Sn3PbO8 (Immm) was studied in SevenNet-l3i5 (machine-learned potential), where its atomic volume equals 13.1 Å³/atom. TiNb15 intermetallic (Pm-3m) was studied in MS1, where its theoretical band-gap energy equals 0.00 eV. Within HSE06, IrRu4Ni3 intermetallic (P2/m) is found to have an atomic volume of 12.5 Å³/atom. Ta6W (C2/m) was studied in EAM (force field), where its B0 equals 205 GPa.